Computed values

crystal & space group & method & remark & formation energy [eV per atom] & measured \\
\hline
CaMg$_2$VO$_4$ & Cmmm, no. 65 & r²SCAN & not the ground state & -2.74 & - \\
Lu6P3TeSe2 & C2/m & PET-MAD-S 1.6 (machine-learned potential) & - & -1.82 & - \\
LuTaN$_2$O & Pmc2$_1$, no. 26 & GGA-PBEsol & - & -1.97 & - \\
Al$_6$P$_2$AsSb$_3$ & P3m1, no. 156 & PET-OMat-S (machine-learned potential) & - & -0.29 & - \\
HfTiGe & I4/mmm, no. 139 & r2SCAN+rVV10 & doubtful: it includes the strain energy of another functional's geometry & -0.73 & - \\
Ti$_2$Al & P6$_3$/mmc, no. 194 & AM05 & - & -0.32 & - \\
ditin trisulfide & P$\bar{3}$m1, no. 164 & optB88-vdW & doubtful: it includes the strain energy of another functional's geometry & -0.53 & Sn2S3 (orthorhombic, Pnma): formation enthalpy = -0.5464 eV/atom (298 K) \\
TiRhAl$_6$ & P4/mmm, no. 123 & HSE & - & -0.51 & - \\